DFT results

With RPBE//rev-vdW-DF2, we obtain for the bond scission of adsorbed SiH<sub>2</sub>Cl that gives SiH<sub>2</sub>* and Cl* on molybdenum (110) (remark: the saddle is mainly another motion than the bond's breaking) a transition-state energy relative to the adsorbed reactant of 0.49 eV.
Calculations on the reaction Ir(hfac)(CO)2* → Ir(CF3C(O)CC(CF3)O)(CO)2* + H* on Ir(211) (hfac: hexafluoroacetylacetonate) with optB88-vdW//rev-vdW-DF2 (remark: the same calculation in rev-vdW-DF2 missed its lab check) yield a transition-state energy relative to the adsorbed reactant of 1.64 eV and an energy of the activated complex relative to the reactant in the gas phase of -2.48 eV.
Calculations on the reaction Ru(CH2CHCHCH2)(CO)2* → Ru(CO)2* + CH2CHCHCH2* on Ru(0001) with rev-vdW-DF2 (remark: this method missed its lab check; the saddle has no imaginary mode on a rigid slab) yield a transition-state energy relative to the adsorbed reactant of 0.30 eV.
With optB88-vdW//rev-vdW-DF2, we obtain for the reaction OH* → H* + O* on Si-terminated ZrSi2(021) (axes c < a < b) (remark: the same calculation in rev-vdW-DF2 missed its lab check) a transition-state energy relative to the adsorbed reactant of 1.03 eV.
With r2SCAN+rVV10//rev-vdW-DF2, we obtain for the conversion of adsorbed Mo(NH<sub>2</sub>)(OH) to adsorbed Mo(H<sub>2</sub>O)(NH) on Mo/N-terminated β-Mo<sub>2</sub>N(001) (remark: the same calculation in rev-vdW-DF2 missed its lab check; the program warned about an electronic state) a transition-state energy relative to the adsorbed reactant of 2.06 eV.
With r2SCAN+rVV10//rev-vdW-DF2, we obtain for the reaction Rh(acac)(CO)2* → Rh(CH3C(O)CHC(CH2)O)(CO)2* + H* on Rh(111) (acac: acetylacetonate) (remark: the same calculation in rev-vdW-DF2 missed its lab check; the slab's lower magnetic state isn't used) a transition-state energy relative to the adsorbed reactant of 0.33 eV and an energy of the activated complex relative to the reactant in the gas phase of -3.62 eV.
Calculations on the elementary step CH<sub>3</sub>CCH<sub>2</sub>* + * → CH<sub>2</sub>CCH<sub>2</sub>* + H* on RuAl(100) with Al termination with RPBE//rev-vdW-DF2 yield a transition-state energy relative to the adsorbed reactant of 1.39 eV.
With r2SCAN+rVV10//rev-vdW-DF2, we obtain for CH<sub>3</sub>C(CH<sub>2</sub>)N* → CH<sub>3</sub>C(CH)N* + H* on Al/Ni-terminated NiAl(110) (remark: the same calculation in rev-vdW-DF2 missed its lab check) a transition-state energy relative to the adsorbed reactant of 0.58 eV.
With RPBE//rev-vdW-DF2, we obtain for the reaction cyclo[CH2CH2CHCHCH]* → CpH* + H* on Ni/Si-terminated NiSi(010) (axes b < a < c) a transition-state energy relative to the adsorbed reactant of 0.59 eV.
With r2SCAN+rVV10//rev-vdW-DF2, we obtain for COOH* → CO* + OH* on the Si-terminated (10-11) surface of hexagonal MoSi<sub>2</sub> (remark: the same calculation in rev-vdW-DF2 missed its lab check; the surface itself rearranges) a transition-state energy relative to the adsorbed reactant of 1.01 eV.
With rev-vdW-DF2, we obtain for the decomposition of adsorbed CNH<sub>2</sub> to adsorbed NH<sub>2</sub> and adsorbed atomic carbon over the Si-terminated (021) surface of C49-phase TiSi<sub>2</sub> (lattice constants a < c < b) (remark: this method missed its lab check) a transition-state energy relative to the adsorbed reactant of 0.47 eV.
Calculations on the elementary step SiBr<sub>2</sub>N(CH<sub>3</sub>)<sub>2</sub>* + * → SiBrN(CH<sub>3</sub>)<sub>2</sub>* + Br* on TaSi<sub>2</sub>(10-12) with Si termination with RPBE//rev-vdW-DF2 yield a transition-state energy relative to the adsorbed reactant of 0.33 eV.